Computed values

When a neutral V<sub>Mg</sub> center in MgZnO<sub>2</sub> in P-4m2, #115 (32-atom cell) is calculated with PBE, the net spin moment of the cell is 2 μB and the largest spin moment on one atom is 0.190 μB.

We ran PBEsol on a neutral V<sub>In</sub> center in InGaP<sub>2</sub> in P3m1, #156 (36-atom cell) (remark: doubtful) and found that its net spin moment of the cell is 0.246 μB and its largest spin moment on one atom is 0.046 μB.

We ran PBEsol on a neutral V<sub>Be</sub> center (site 2 of 4) in CdBe<sub>4</sub>S<sub>3</sub>Se<sub>2</sub> in Cm, #8 (30-atom cell) (remark: doubtful: the moment doesn't fit the electron count, so bands are partly filled on this k-mesh) and found that its net spin moment of the cell is 0.638 μB and its largest spin moment on one atom is 0.093 μB.

We ran PBEsol on Ni substituting for Au in LaAuO2 in R-3m (14.3% Ni) and found that its net spin moment of the cell is 1 μB and its largest spin moment on one atom is 0.817 μB.